First-principles data

At the PET-OMat-S (machine-learned potential) level, rhombohedral Cd6ZnS7 (space group R3m) shows a compression modulus of 55 GPa.